DFT results

* Ba$_{6}$S$_{5}$Te (C2/m): r2SCAN+rVV10 S 3p electron count per atom (filled states) 5.5, VBM-referenced center of mass of the occupied S 3p partial DOS -1.01 eV
* Al$_{2}$Pd$_{4}$YZr (P$\bar{6}$m2): r²SCAN Al 3p electron count per atom (filled states) 2.2, barycentre of the filled part of the Al 3p band referenced to the Fermi energy -2.98 eV
* tripotassium hexafluorogallate (K$_{3}$GaF$_{6}$) (P2$_{1}$/c): r²SCAN K 3p electron count per atom (filled states) 6.0, VBM-referenced center of mass of the occupied K 3p partial DOS -9.36 eV, Ga 4s electron count per atom (filled states) 0.4, VBM-referenced center of mass of the occupied Ga 4s partial DOS -4.15 eV, Ga 4p electron count per atom (filled states) 0.6, VBM-referenced center of mass of the occupied Ga 4p partial DOS -2.31 eV
* La3Pt8Au (R3m): r²SCAN Au 5d electron count per atom (filled states) 9.7, barycentre of the filled part of the Au 5d band referenced to the Fermi energy -3.94 eV